{"compound": "amorphous HfO2 with a surface OH density of 6.7 nm⁻²", "system": "surface O atom (bonded to Hf, and to Hf of the adsorbate; level with the adsorbate-free surface's top heavy atom) beside the adsorbed product of the step O-Hf(NMe2)3* + H2O → O-Hf(NMe2)2(OH)* + HNMe2 (earlier: Hf(NMe2)4 binds at O-H and loses NMe2 as HNMe2), adsorbed at a surface density of 0.84 × 10¹⁴ per cm²", "method": "PBEsol ΔSCF on r2SCAN+rVV10 geometries", "remark": "its lab check passed, but had no case like this; one small patch, and a learned potential made the glass; the product may have lower forms", "core-level O 1s binding energy (from the vacuum level of the adsorbate-free surface, calibrated to one measured line) [eV]": 534.59, "core-level O 1s binding-energy shift (relative to the substrate's own line) [eV]": 0.08}